Computed values

Calculations on gaseous SO2H2 (name: dihydridodioxosulfur) with PBE0-D3(BJ)//ωB97X-D3(BJ) (remark: not checked against measurements; the ion is at best metastable) yield an AIE of 11.60 eV and a first VDE of the corresponding monoanion of 1.66 eV.
With ωB97M-V//ωB97X-D3(BJ), we obtain for gaseous Ge(O)Me (name: methyloxogermanium) (remark: not checked against measurements) an AIE of 8.04 eV, an electron affinity (vertical) of 1.84 eV, an adiabatic electron affinity (EA_a) of 2.09 eV and a first VDE of the corresponding monoanion of 2.15 eV.
With B2GP-PLYP-D3(BJ)//ωB97X-D3(BJ), we obtain for gaseous CrCl3 (name: chromium trichloride) (remark: not checked against measurements; spin-contaminated) an AIE of 9.86 eV.
With B2GP-PLYP-D3(BJ)//ωB97X-D3(BJ), we obtain for gaseous PCl2(NHtBu) (name: (tert-butylamino)dichlorophosphine) (remark: not checked against measurements; the ion is at best metastable) an AIE of 8.49 eV.
Calculations on gaseous Pt(CO)2(OH2) (name: aquadicarbonylplatinum) with PBE0-D3(BJ)//ωB97X-D3(BJ) (remark: not checked against measurements; a structure keeps a stray imaginary mode) yield an AIE of 7.93 eV.
With ωB97M-V//ωB97X-D3(BJ), we obtain for gaseous Si(GeH3)Cl3 (name: trichloro(germyl)silane) (remark: not checked against measurements) an AIE of 9.60 eV, an adiabatic electron affinity (EA_a) of 0.60 eV and a first VDE of the corresponding monoanion of 2.73 eV.
With B2GP-PLYP-D3(BJ)//ωB97X-D3(BJ), we obtain for gaseous SiBr2I2 (name: dibromodiiodosilane) (remark: not checked against measurements) an adiabatic ionization potential with rearrangement of the cation of 9.25 eV, an electron affinity (vertical) of 0.51 eV, an adiabatic electron affinity (EA_a) of 1.58 eV and a first VDE of the corresponding monoanion of 2.68 eV.
With PBE0-D3(BJ)//ωB97X-D3(BJ), we obtain for gaseous BHEt (name: ethylhydridoboron) an AIE of 6.93 eV.
With ωB97M-V//ωB97X-D3(BJ), we obtain for gaseous AsF3 (name: arsenic trifluoride) (remark: not checked against measurements) an AIE of 12.32 eV, an adiabatic electron affinity (EA_a) of 0.65 eV and a first VDE of the corresponding monoanion of 2.87 eV.
Calculations on gaseous SnCl(NMe2)2 (name: chlorobis(dimethylamido)tin) with B2GP-PLYP-D3(BJ)//ωB97X-D3(BJ) (remark: not checked against measurements; a ground state's spin is unsure) yield an AIE of 6.93 eV.
Calculations on gaseous W(CO)2 (name: dicarbonyltungsten) with CCSD(T)//ωB97X-D3(BJ) (remark: not checked against measurements; a ground state's spin is unsure) yield an AIE of 7.34 eV.
Calculations on gaseous GaMe (name: methylgallium) with ωB97M-V//ωB97X-D3(BJ) (remark: not checked against measurements) yield an AIE of 7.82 eV.
With ωB97M-V//ωB97X-D3(BJ), we obtain for gaseous Zr (name: zirconium atom) (remark: not checked against measurements; an atom's spin-orbit lowering may be too small) an AIE of 6.56 eV.
With B2GP-PLYP-D3(BJ)//ωB97X-D3(BJ), we obtain for gaseous GaMe2(iBu) (name: isobutyldimethylgallium) (remark: not checked against measurements) an AIE of 7.99 eV.
With ωB97M-V//ωB97X-D3(BJ), we obtain for gaseous InHPh (name: hydrido(phenyl)indium) (remark: not checked against measurements) an AIE of 6.12 eV.
Calculations on gaseous VCl2(NHMe) (name: dichloro(methylamido)vanadium) with ωB97M-V//ωB97X-D3(BJ) (remark: not checked against measurements) yield an AIE of 8.33 eV.
With r²SCAN-D4//ωB97X-D3(BJ), we obtain for gaseous ZnEt(iPr) (name: ethyl(isopropyl)zinc) (remark: not checked against measurements) an AIE of 7.52 eV.
Calculations on gaseous NHBr (name: bromohydridonitrogen) with r²SCAN-D4//ωB97X-D3(BJ) (remark: not checked against measurements; a ground state's spin is unsure) yield an AIE of 10.09 eV.
Calculations on gaseous Zr(NH2)(NMe2) (name: amido(dimethylamido)zirconium) with B2GP-PLYP-D3(BJ)//ωB97X-D3(BJ) (remark: not checked against measurements; a ground state's spin is unsure) yield an AIE of 5.56 eV.
Calculations on gaseous c-C3F6 (name: hexafluorocyclopropane) with ωB97M-V//ωB97X-D3(BJ) (remark: not checked against measurements) yield an adiabatic ionization potential with rearrangement of the cation of 10.05 eV and a first VDE of the corresponding monoanion of 1.80 eV.
With r²SCAN-D4//ωB97X-D3(BJ), we obtain for gaseous Mo(EtCp)(CO)2 (name: dicarbonyl(ethylcyclopentadienyl)molybdenum) (remark: not checked against measurements; a ground state's spin is unsure) an adiabatic ionization potential with rearrangement of the cation of 6.82 eV.
Calculations on gaseous BEt2 (name: diethylboron) with ωB97M-V//ωB97X-D3(BJ) yield an AIE of 5.74 eV.
Calculations on gaseous AsCl3 (name: arsenic trichloride) with r²SCAN-D4//ωB97X-D3(BJ) (remark: not checked against measurements) yield an AIE of 10.20 eV, an adiabatic electron affinity (EA_a) of 1.87 eV and a first VDE of the corresponding monoanion of 3.67 eV.
With ωB97M-V//ωB97X-D3(BJ), we obtain for gaseous CH3NCCHC(O)CH3 (remark: not checked against measurements) an AIE of 8.07 eV.
With ωB97M-V//ωB97X-D3(BJ), we obtain for gaseous (CH3)3COCO (remark: not checked against measurements) an ionization energy (adiabatic, cation in loosely held pieces) of 5.61 eV.
With ωB97M-V//ωB97X-D3(BJ), we obtain for gaseous SbCl(SMe) (name: chloro(methanethiolato)antimony) (remark: not checked against measurements) an AIE of 7.50 eV.
With CCSD(T)//ωB97X-D3(BJ), we obtain for gaseous NiBr2 (name: nickel dibromide) (remark: not checked against measurements; a ground state's spin is unsure) an adiabatic ionization potential with rearrangement of the cation of 10.74 eV.
Calculations on gaseous ReOCl2 (name: dichlorooxorhenium) with CCSD(T)//ωB97X-D3(BJ) (remark: not checked against measurements; a ground state's spin is unsure) yield an AIE of 9.09 eV.
Calculations on gaseous ZnMe(NCMe) (name: (acetonitrile)(methyl)zinc) with ωB97M-V//ωB97X-D3(BJ) (remark: not checked against measurements) yield an AIE of 4.76 eV.
With ωB97M-V//ωB97X-D3(BJ), we obtain for gaseous CH3CHNCH2CH3 (remark: not checked against measurements) an AIE of 8.54 eV.
With ωB97M-V//ωB97X-D3(BJ), we obtain for gaseous ZrBr4 (name: zirconium tetrabromide) (remark: not checked against measurements) an AIE of 10.37 eV, an electron affinity (vertical) of 1.46 eV, an adiabatic electron affinity (EA_a) of 1.93 eV and a first VDE of the corresponding monoanion of 2.34 eV.
With PBE0-D3(BJ)//ωB97X-D3(BJ), we obtain for gaseous NH (name: imidogen) (remark: a ground state's spin is unsure) an AIE of 13.70 eV.